First-principles data

Compound  Symmetry  System  Functional  Remark  Surface energy [J/m²]
ScHfN<sub>2</sub>  P4/mmm  (110) surface, 4.5 Å film  r2SCAN+D3(BJ)+SOC  doubtful: it includes the strain energy of another functional's geometry  1.98
Ni<sub>3</sub>AgSn<sub>3</sub>  Cm  (010) surface, 8.2 Å film  PBEsol  -  1.16